compound  system  functional  remark  ΔS of reaction at 1 bar and 298 K [J/(mol K)]  ΣZPE(products) − ΣZPE(reactants) [kJ/mol]
the gas-phase oxidative addition IrCp(CO) + SiH2Cl2 → IrH(SiHCl2)Cp(CO)  -  ωB97X-D3(BJ)  -  -190.6  7.9
TiBr4 + CH3OH → Ti(CH3O)Br3 + HBr (gas-phase protonolysis)  -  ωB97X-D3(BJ)  -  14.5  -11.5
bimolecular gas-phase abstraction step H + InF3 → InF2 + HF  -  ωB97X-D3(BJ)  -  41.2  18.4
the gas-phase ligand exchange Ti(N(CH3)2)3Cp + BH3 → TiH(N(CH3)2)2Cp + BH2N(CH3)2  -  ωB97X-D3(BJ)  -  12.8  10.1
gas-phase reaction SiCl(CH3)3 + Si(OH)(NH2)3 → Si(CH3)3(OSi(NH2)3) + HCl  second reactant: a molecular model of a silanol on nitride; surface modeled: silicon nitride  ωB97X-D3(BJ)  -  -28.0  -9.3
gas-phase ligand exchange between SiH2I2 and Al(C2H5)3 to form SiHI2CH2CH3 and AlH(C2H5)2  -  ωB97X-D3(BJ)  -  4.7  0.0
gas-phase insertion Ni(tmeda)Cl2 + SiH2 → Ni(SiH2Cl)(tmeda)Cl  tmeda: tetramethylethylenediamine  ωB97X-D3(BJ)  -  -182.0  19.7
the gas-phase ligand exchange Al(CH3CH(CH3)O)(CH3)2 + Zn(C2H5)2 → Al(CH3CH(CH3)O)(C2H5)(CH3) + Zn(C2H5)(CH3)  -  ωB97X-D3(BJ)  -  -1.7  -0.2
gas-phase ligand exchange Rh(acac)(cod) + BH3 → RhH(cod) + BH2OC(CH3)(CHC(CH3)(O))  acac: acetylacetonate, cod: 1,5-cyclooctadiene  ωB97X-D3(BJ)  -  36.4  10.1
gas-phase reaction Mo(MeCp)(CO)2(NO) + Si(OH)4 → Mo(OSi(OH)3)(CO)2(NO) + MeCpH  second reactant: a molecular model of a silanol, in a model with no Si-H; surface modeled: silica; MeCpH: 1-methylcyclopentadiene  ωB97X-D3(BJ)  the new group bends back onto the metal, which a surface may not allow  8.3  -0.2
gas-phase reaction Hf(N(CH3)2)3Cp + cyclo[NHSiH2NHSiH2] → Hf(cyclo[NSiH2NHSiH2])(N(CH3)2)2Cp + HN(CH3)2  second reactant: a molecular model of a silazane ring of two Si; surface modeled: silicon nitride  ωB97X-D3(BJ)  a structure keeps a stray imaginary mode  -5.0  5.3
gas-phase ligand exchange via proton transfer TiI4 + (CH3)2NNH2 → Ti(CH3N(CH3)NH)I3 + HI  -  ωB97X-D3(BJ)  -  -5.7  -15.0
ligand-exchange reaction CpNi(allyl) + Si2H6 → CpNiH + CH2CHCH2SiH2SiH3 in the gas phase  -  ωB97X-D3(BJ)  -  57.6  -6.0
gas-phase ligand exchange between Rh(CH2CHCH2)3 and SiH(CH3)3 to form RhH(CH2CHCH2)2 and Si(CH2CHCH2)(CH3)3  -  ωB97X-D3(BJ)  -  38.7  -6.0
gas-phase ligand exchange between RuF5 and AlH(CH3)2 to form RuHF4 and Al(CH3)2F  -  ωB97X-D3(BJ)  -  5.6  3.8
gas-phase ligand exchange between NbF5 and Al(CH3)3 to form Nb(CH3)F4 and Al(CH3)2F  -  ωB97X-D3(BJ)  -  18.9  1.4
gas-phase ligand exchange Ir(C2H4)2Cp + AlH3 → IrH(C2H4)2 + AlH2Cp  -  ωB97X-D3(BJ)  -  49.1  -0.3
MoO2Cl2 + HCOOH → MoO2(HCOO)Cl + HCl (gas-phase protonolysis)  -  ωB97X-D3(BJ)  -  -25.0  -11.0
the gas-phase insertion WOF4 + SiH2 → WO(SiH2F)F3  -  ωB97X-D3(BJ)  -  -133.7  16.1
the gas-phase insertion MoOF4 + SiF2 → MoO(SiF3)F3  -  ωB97X-D3(BJ)  -  -153.2  7.4
gas-phase ligand exchange between MoOCl4 and SiH2Cl2 to form MoH(O)Cl3 and SiHCl3  -  ωB97X-D3(BJ)  -  12.7  0.8
Nb(CH3O)5 + SiH4 → Nb(CH3O)4(SiH3) + CH3OH (silylation, gas phase)  -  ωB97X-D3(BJ)  -  32.4  7.6
the gas-phase protolysis Si(CH3)3(N(CH3)2) + N2H4 → Si(CH3)3(NHNH2) + HN(CH3)2  -  ωB97X-D3(BJ)  -  12.6  -0.2
the gas-phase ligand exchange TiF4 + BCl3 → TiClF3 + BCl2F  -  ωB97X-D3(BJ)  -  20.4  1.7
ScBr3 + SiCl2 → Sc(SiBrCl2)Br2 (insertion, gas phase)  -  ωB97X-D3(BJ)  the bond is only partly broken in the product  -163.2  4.8
AlH(CH3)2 + SiH2 → Al(SiH3)(CH3)2 (insertion, gas phase)  -  ωB97X-D3(BJ)  -  -139.8  16.4
the gas-phase abstraction SiH2Cl2 + NH2 → SiHCl2 + NH3  -  ωB97X-D3(BJ)  -  7.5  15.0
gas-phase ligand exchange MoH2Cp2 + AlH3 → MoH3Cp + AlH2Cp  -  ωB97X-D3(BJ)  -  86.2  -9.8
gas-phase ligand exchange between Co(CH2CHCH2)(CO)3 and Zn(C2H5)2 to form Co(C2H5)(CO)3 and Zn(CH2CHCH2)(C2H5)  -  ωB97X-D3(BJ)  -  14.9  -3.6
gas-phase ligand exchange between MoO2F2 and Zn(C2H5)2 to form MoO2(C2H5)F and Zn(C2H5)F  -  ωB97X-D3(BJ)  -  7.3  0.1
BBr3 + CH3OH → BBr2OCH3 + HBr (gas-phase protonolysis)  -  ωB97X-D3(BJ)  -  -7.8  -6.8
metathesis reaction HfCl4(g) + SiH3N(CH3)2(g) → Hf(N(CH3)2)Cl3(g) + SiH3Cl(g)  -  ωB97X-D3(BJ)  -  3.6  -1.2